DFT results

At the hybrid DFT (HSE06) level, CuAg2Al (I4/mmm) (with the lattice vectors of CuAg2In) shows a lowest zone-center optical phonon frequency (negative if imaginary) of 46.38 cm^-1. At the MACE-MPA-0+D3(BJ) (machine-learned potential) level, In3Ga5Se5S3 (P3m1) (biaxial ε_∥ = +1.5%, (0001) plane) shows a lowest zone-center optical phonon frequency (negative if imaginary) of 15.47 cm^-1. According to MACE-MPA-0 (machine-learned potential), InSb-IV (Cmcm) (ε = +2.4% along [001], all other strain components zero) (remark: doubtful: it relaxed to a cell whose proportions differ from the given one's by over 8%) has a lowest zone-center optical phonon frequency (negative if imaginary) of 13.48 cm^-1. At the PET-OMat-S (machine-learned potential) level, Sc3Sn (P6_3/mmc) shows a lowest zone-center optical phonon frequency (negative if imaginary) of 101.9 cm^-1.